First-principles data

| Compound | Case | Theory | Remark | Result |
|---|---|---|---|---|
| bare Ru(0001) | reaction [C4H9S]* + HfI4 → I* + [C4H9S]HfI3 at a full inhibitor layer of butanethiol (bound by BuSH → C4H9S* + ½ H2; 5.7 per nm²), 1.57 nm² cell | optB88-vdW//r2SCAN+rVV10 | not checked against measurements; the separated products may be too high | reaction energy (from the separated reactants to the separated products) 0.35 eV |
| the reaction MoF5* + H* → MoF4* + HF* on Mo(110) | - | rev-vdW-DF2 | this method puts whole depositions too far uphill | reaction energy (each species adsorbed separately) 1.04 eV |